[PET-MAD-S 1.6 (machine-learned potential)] K₂SBr₆ [Fm3̄m, #225]: formation energy = -1.03 eV per atom